Simulation summary

We ran r²SCAN on Geᵢ diffusion in AsGa (zinc-blende, neutral charge state) and found that its 3D migration barrier is 0.77 eV.
When Snᵢ diffusion in hexagonal GaN (P6₃mc, #186) (wurtzite, 2+ charge state) is calculated with HSE, the E_m in the (0 0 1) plane is 1.34 eV.
We ran r2SCAN on a learned potential's paths on O vacancy migration in double perovskite Ca₂MgO₆W (ion charge: -2, path: the easiest) and found that its migration energy ΔE_m is 1.36 eV.
We ran r²SCAN on Beᵢ diffusion in cubic Cu₂O (Pn3̄m, #224) (cuprite, 2+ charge state) (remark: In r2SCAN a form with the displaced host atom further from the guest, or the host further rearranged, lies up to 0.1 eV below the lowest compact form; The lowest form's or the saddle's largest moves, in the smaller cell and then in HSE06, add up to over 0.8 Å, so HSE06's value is less sure) and found that its 3D migration barrier is 0.32 eV.
When Nᵢ diffusion in F₃Y (orthorhombic, 3- charge state) is calculated with r²SCAN (remark: r2SCAN's barrier changed by +0.31 eV from the smaller supercell to the larger, so it may not be converged in the cell's size; this method missed its lab check), the ΔE_m ([0 0 1] direction) is 1.58 eV.
We ran r2SCAN on a learned potential's paths on Agᵢ diffusion in wurtz-stannite Ag₂CdS₄Si (ion charge: 1, path: the easiest) and found that its migration energy ΔE_m is 0.24 eV.
When Bᵢ diffusion in HfO₂ (polar orthorhombic, 1- charge state) is calculated with HSE (remark: this method missed its lab check), the ΔE_m ([1 0 0] direction) is 1.35 eV.
When Znᵢ diffusion in tetragonal CdSe₅Zn₄ (I4̄m2, #119) (ion charge: 2, path: the easiest) is calculated with r2SCAN on a learned potential's paths, the migration energy ΔE_m is 0.65 eV.
We ran RPA+ on HSE06's orbitals on Heᵢ diffusion in Ge (diamond-cubic, neutral charge state) and found that its 3D migration barrier is 0.62 eV.
When Niᵢ diffusion in In₂O₃ (bixbyite, 2+ charge state, unpaired electrons: 2) is calculated with r²SCAN (remark: this method missed its lab check), the 3D migration barrier is 1.24 eV.
When O vacancy migration in LiO₃Ta (rhombohedral, 2+ charge state) is calculated with CCSD(T) embedded in RPA+ (remark: not checked against measurements), the migration barrier for a nearest-neighbor hop of 2.72 Å is 0.92 eV.
We ran r2SCAN on a learned potential's paths on O vacancy migration in trigonal CN₂O₂Sm₂ (P3̄m1, #164) (ion charge: -2, path: the easiest) and found that its migration energy ΔE_m is 0.60 eV.